Compound, Symmetry, Case, Method, Remark, IP [eV]
GaNbO4(110) slab, "I4_1md, tetragonal", 9.3-Å-thick slab, HSEsol, -, 9.07
ScCuSnS3(110) slab, "Cmc2_1, orthorhombic", 10.8-Å-thick slab, WC, -, 5.17
PbO2, -, "slab model of the (110) surface, thickness ≈ 9 Å", PBEsol, -, 6.86
Ti3VO8(010) slab, "Immm, orthorhombic", 9.7-Å-thick slab, HSE06, -, 7.91
EuHBr(100) slab, "P4/nmm, tetragonal", 8.1-Å-thick slab, HSE06, -, 3.86
Hg3SeTe2(100) slab, "I-4m2, tetragonal", 9.1-Å-thick slab, rSCAN, -, 5.21
KSrSb(10-10) slab, "P6_3/mmc, hexagonal", 15.0-Å-thick slab, r²SCAN+D3(BJ)-ATM+SOC, -, 3.64
Rb2AuCuTe2, -, "slab model of the (100) surface, slab thickness of about 8 Å, indexed in the ordered cell, Rb atoms nearest the surface replaced with K", r²SCAN, -, 3.80
Cd3S2Te(010) slab, "Imm2, orthorhombic", 12.8-Å-thick slab, r²SCAN+D3(BJ)-ATM+SOC, -, 5.42
Cs2SiH6(110) slab, "Fm-3m, cubic", 5.9-Å-thick slab, N12, -, 3.85
PbFCl-type PbFI, -, "2D sheet, 2-layer", HSE06, -, 7.02
Ba3RhC3N3(0001) slab, "P6_3/m, hexagonal", 5.7-Å-thick slab, r²SCAN, -, 1.83
Cu2CdSiSe3Te(010) slab, "Cm, monoclinic", 4.1-Å-thick slab, PBEsol, -, 5.41
VPtSSe3, "Cm, monoclinic", "2D sheet, layer number N = 1", r²SCAN+D3(BJ), doubtful, 5.62
BeCdZnTe3, P3m1, "(11-20) surface, 8.5 Å film", mBEEF, -, 5.73
KTcO3(001) slab, "P2_1/m, monoclinic", 19.6-Å-thick slab, BEEF-vdW, -, 3.92
Ga2Al2PSb3, Cm, "(010) surface, 4.2 Å film", HSE06, -, 5.55
CsYCdBr6, P312, "(11-20) surface, 3.6 Å film", SOGGA, -, 6.38
HfMoO4(100) slab, "Cmmm, orthorhombic", 6.7-Å-thick slab, HSE06, -, 5.67
RbKCl2(110) slab, "Fm-3m, cubic", 5.4-Å-thick slab, HSE06, -, 6.43
Mg2SeTe(11-20) slab, "P3m1, trigonal", 8.8-Å-thick slab, r²SCAN, -, 6.20
Rb2Cd2SSe2(110) slab, "C2/m, monoclinic", 8.1-Å-thick slab, AM05, -, 4.03
K2CaBr4(100) slab, "C2/m, monoclinic", 6.1-Å-thick slab, N12-SX, -, 6.64
HgZn2S2Se, R3m, "(11-20) surface, 5.9 Å film", vdW-DF3-opt1, -, 6.03